formula; space group; system; functional; remark; result
orthorhombic CaPbHf2O6 (calcium lead hafnium oxide); Imm2, no. 44; lanthanum substitutional on calcium, 1 in every 4 substituted; r²SCAN; -; "unit cell dimension a 5.774 Å; length of lattice vector b 8.081 Å; length of lattice vector c 5.803 Å; average of the 5 shortest interatomic distances from the doping site 2.484 Å; atomic volume change ΔΩ/Ω_0 1.127 %"
tetragonal La2PtN2 (lanthanum platinum nitride); I4/mmm, no. 139; phosphorus substitutional on nitrogen, 1 in every 10 substituted; SOGGA; -; substitution energy 1.18 eV
trigonal Ta-Cr-Ga compound Ta3Cr8Ga; P3m1, no. 156; iron substitutional on chromium (site 2 of 4), 1 in every 24 substituted; WC; doubtful: it includes the strain energy of another functional's geometry; substitution energy -0.37 eV
trigonal zinc sulphide (ZnS); P3m1, no. 156; bismuth substitutional on sulfur (site 7 of 8), 1 in every 24 substituted; r²SCAN; -; "unit cell dimension a 3.823 Å; length of lattice vector c 25.22 Å; average of the 4 shortest interatomic distances from the doping site 2.614 Å; atomic volume change ΔΩ/Ω_0 2.099 %"
monoclinic Zr-Ti-Ni compound Zr2Ti3Ni2; C2/m, no. 12; gold substitutional on nickel, 1 in every 8 substituted; vdW-DF3-opt2; -; mean density of states in a window of roughly ±0.4 eV centred on E_F 1.209 states/eV per atom
tetragonal Sr-Au-Ga compound SrAu5Ga; I-4m2, no. 119; -; r²SCAN; -; atomic volume 19.8 Å^3/atom
cubic Mg-Cu-Bi compound MgCu4Bi; F-43m, no. 216; -; PET-OMAD-S (machine-learned potential); -; bulk modulus B_0 93 GPa
orthorhombic Ba-Bi compound BaBi5; Immm, no. 71; (100)-oriented surface, thickness t = 10.1 Å; HSE06; doubtful: it includes the strain energy of another functional's geometry; surface energy σ 0.29 J/m^2
La2IrGe3; Fmmm; Fe substituting for Ir, 1 in 4; r²SCAN; -; substitution energy 1.60 eV
monoclinic Mg2BeHg9S6Te6; Cm, no. 8; -; r²SCAN; -; formation energy per atom -0.38 eV atom⁻¹
MgSc2Pt2; P4/mbm; -; revTPSS; -; mean density of states in a window of roughly ±0.4 eV centred on E_F 0.725 states/eV per atom
orthorhombic Y-Hf-Ni-Al compound YHfNi2Al4; Amm2, no. 38; (010)-oriented surface, thickness t = 10.1 Å; HISS; -; calculated energy gap 0.00 eV